DFT results

| formula | symmetry | case | functional | E_surf [J/m2] |
|---|---|---|---|---|
| InSnTaO6 | P42nm | (110) surface | r2SCAN | 1.26 |
| InGeTe2 | R-3m | (11-26) surface | r²SCAN+rVV10 | 0.40 |